First-principles data

KCu3Se2 [C2/m], free holes | r2SCAN+SOC (remark: The undoped crystal's own electrons and holes change the coefficient by 10 μV/K or more up to 10¹⁹ per cm³ at 600 K and up to 10²⁰ at 900 K, and the second set's often at heavier doping and lower temperature too. Those values, of which some even have their sign reversed, hang on the gap, and on giving electrons and holes the same relaxation time. r2SCAN usually makes a gap too narrow. HSE06 gives these bands a gap of 1.02 eV) | thermoelectric power (TEP) at 900 K with doping of 1e+18 per cubic centimetre: -101 μV K⁻¹ | thermoelectric power (TEP) at 900 K with doping of 1e+19 per cubic centimetre: 50 μV K⁻¹ | thermoelectric power (TEP) at 900 K with doping of 1e+20 per cubic centimetre: 315 μV K⁻¹ | thermoelectric power (TEP) at 900 K with doping of 1e+21 per cubic centimetre: 154 μV K⁻¹
ordered Hf0.875Zr0.125O2 [P1], free holes | HSE06+SOC | thermoelectric power (TEP) at 300 K with doping of 1e+18 per cubic centimetre: 630 μV K⁻¹ | thermoelectric power (TEP) at 300 K with doping of 1e+19 per cubic centimetre: 433 μV K⁻¹ | thermoelectric power (TEP) at 300 K with doping of 1e+20 per cubic centimetre: 247 μV K⁻¹ | thermoelectric power (TEP) at 300 K with doping of 1e+21 per cubic centimetre: 112 μV K⁻¹
PtSnSe4 [P2/m], absolute temperature 600 K | r2SCAN+rVV10 | lattice thermal conductivity along the a axis: 8.7 W/m·K | lattice thermal conductivity along the b axis: 10 W/m·K | phonon thermal conductivity parallel to c: 0.71 W/m·K
Sr4Cu2O7 [P2_1/c] | DFT-r2SCAN | E_hull: 0.0 meV/atom | cohesive energy E_c: 4.88 eV per atom | crystal density: 5.45 g/cm³
6H-perovskite Ba3GdRu2O9 | DFT-r2SCAN | r.m.s. amplitude of thermal vibration of O along the c-axis at T = 298 K: 0.100 angstrom | r.m.s. amplitude of thermal vibration of O transverse to the c-axis at T = 298 K: 0.104 angstrom
Ba3Ga2O6 [I4/mmm] | DFT-r2SCAN | ΔE_f: -2.54 eV per atom
Sr3Sc(BO3)3 [R-3], absolute temperature 600 K | DFT-r2SCAN | phonon frequency at 50% of cumulative κ_lat (grain size 100 nm): 61 cm^-1 | phonon frequency at 90% of cumulative κ_lat (grain size 100 nm): 311 cm^-1
SrCrP2O7 [P2_1/c] | r2SCAN+U | 1D u_rms(Sr) at 298 K: 0.090 angstrom | 1D u_rms(Cr) at 298 K: 0.082 angstrom | 1D u_rms(P) at 298 K: 0.074 angstrom | 1D u_rms(O) at 298 K: 0.097 angstrom
Ca3IrN3 [Cmcm], absolute temperature 600 K | DFT-r2SCAN | phonon frequency at 50% of cumulative κ_lat (grain size 100 nm): 73 cm^-1 | phonon frequency at 90% of cumulative κ_lat (grain size 100 nm): 233 cm^-1
SrNiTeO6 [P312], conduction-band electrons | HSE06+SOC | thermoelectric power (TEP) at 300 K with doping of 1e+18 per cubic centimetre: -677 μV K⁻¹ | thermoelectric power (TEP) at 300 K with doping of 1e+19 per cubic centimetre: -479 μV K⁻¹ | thermoelectric power (TEP) at 300 K with doping of 1e+20 per cubic centimetre: -285 μV K⁻¹ | thermoelectric power (TEP) at 300 K with doping of 1e+21 per cubic centimetre: -121 μV K⁻¹
NaScS2 [R-3m], at 300 K | DFT-r2SCAN | lattice component of thermal conductivity (κ_l): 6.5 W/m·K | isotopically pure lattice thermal conductivity: 6.5 W/m·K | lattice thermal conductivity at a crystallite size of 100 nm: 5.2 W/m·K | lattice thermal diffusivity α_L: 3.4 mm²/s | isochoric volumetric heat capacity: 1.88 MJ/(m³ K) | anharmonic phonon linewidth as a percentage of phonon frequency (weighted by heat capacity): 1.4
MgCo2V2O8 [C2/m] | r2SCAN+U and HSE06 | frequency of the most intense IR-active phonon: 670 cm^-1 | integrated intensity of the strongest infrared absorption band: 2540 km/mol | total infrared absorption intensity: 9970 km/mol | frequency of the highest polar LO mode: 922 cm^-1
cuprous aluminum tetrachloride [Pna2_1] | r2SCAN and r2SCAN+rVV10 | frequency of the highest polar LO mode: 522 cm^-1
AgBiSeS [P63mc], electrons | HSE06+SOC | thermoelectric power (TEP) at 900 K with doping of 1e+18 per cubic centimetre: -398 μV K⁻¹ | thermoelectric power (TEP) at 900 K with doping of 1e+19 per cubic centimetre: -317 μV K⁻¹ | thermoelectric power (TEP) at 900 K with doping of 1e+20 per cubic centimetre: -149 μV K⁻¹
wurtzite-stannite Cu2HgGeS4 [Pmn21] | DFT-r2SCAN | hole polaron binding energy (Fröhlich model): 16 meV | binding energy E_b of the Frohlich electron polaron: 6 meV
MgTiSiO5 [Cc] | DFT-r2SCAN | Si a-axis RMS displacement at 298 K: 0.062 angstrom | RMS atomic displacement (Si, b axis, 298 K): 0.058 angstrom | r.m.s. amplitude of thermal vibration of Si along the c-axis at T = 298 K: 0.068 angstrom | O a-axis RMS displacement at 298 K: 0.083 angstrom | RMS atomic displacement (O, b axis, 298 K): 0.078 angstrom | r.m.s. amplitude of thermal vibration of O along the c-axis at T = 298 K: 0.087 angstrom